Task: estimate the HSE result for silver thiophosphate (I4̄2m, #121) (remark: doubtful).
Answer: hole effective mass (harmonic mean over directions) 0.754 mₑ

Q: What does r²SCAN give for SnSiO₄ (P222₁, #17)?
A: The hole effective mass (harmonic mean over directions) is 2.853 mₑ.

Task: estimate the WC result for K2Al2SeS3 (P1).
Answer: hole effective mass (harmonic mean over directions) 2.496 mₑ and mixing enthalpy with respect to C2 KAlS₂ and C2 KAlSe₂ -1.484 meV/atom

Q: What does vdW-DF2 give for HgCN2 (R-3m) (remark: doubtful)?
A: The hole effective mass (harmonic mean over directions) is 0.845 mₑ.

Q: What does LDA give for In2Al3P5 (I-4m2)?
A: The hole effective mass (harmonic mean over directions) is 0.269 mₑ.

Q: What does GGA-PBEsol give for Rb2NaRhI5Br (Cm) (remark: doubtful)?
A: The hole effective mass (harmonic mean over directions) is 1.099 mₑ.

Task: estimate the r²SCAN result for InCdRbBr₆ (P312, #149) (remark: doubtful).
Answer: hole effective mass (harmonic mean over directions) 2.297 mₑ

Q: What does r2SCAN+D3(BJ) give for AlLaLi₂Te₄ (P2/m, #10)?
A: The hole effective mass (harmonic mean over directions) is 0.458 mₑ.

Task: estimate the vdW-DF-cx result for NaAsTe₂ (R3̄m, #166).
Answer: hole effective mass (harmonic mean over directions) 0.403 mₑ, Hill shear modulus 17.94 GPa, Hill-averaged Young's modulus 45.00 GPa, C11 69.51 GPa and C12 18.59 GPa

Task: estimate the HISS result for MnAu₂GeS₄ (I4̄, #82).
Answer: hole effective mass (harmonic mean over directions) 0.915 mₑ and largest atomic spin magnetic moment 4.515 μ_B

Task: estimate the GGA-PBEsol result for Cs3ClI2 (P-3m1).
Answer: hole effective mass (harmonic mean over directions) 1.570 mₑ, Hill shear modulus 5.07 GPa, Hill-averaged Young's modulus 13.22 GPa, C11 17.52 GPa and C12 6.52 GPa

Q: What does GGA-PBEsol give for RhZnScO₄ (Imma, #74)?
A: The hole effective mass (harmonic mean over directions) is 1.813 mₑ, the Hill shear modulus is 55.58 GPa, the Hill-averaged Young's modulus is 150.9 GPa, the Poisson's ratio from the Hill-averaged bulk and shear moduli is 0.358 and the polycrystalline P-wave velocity is 6.526 km s⁻¹.

Task: estimate the r²SCAN result for Mg3ZnSe3Te (Pm).
Answer: hole effective mass (harmonic mean over directions) 0.423 mₑ

Q: What does AK13 give for Pb₂Ge₂S₃Se (R3̄m, #166)?
A: The hole effective mass (harmonic mean over directions) is 0.139 mₑ.

Q: What does r²SCAN give for Ga3B4As7 (R3m)?
A: The hole effective mass (harmonic mean over directions) is 0.214 mₑ.

Task: estimate the LDA result for TiCdCu₂S₄ (I4̄2m, #121) (remark: doubtful).
Answer: hole effective mass (harmonic mean over directions) 1.063 mₑ